(11-20)-oriented MgNZr2 surface (space group R3m), 9.8 Å film by r2SCAN → DOS near EF (about ±0.2 eV) 0.724 states/eV per atom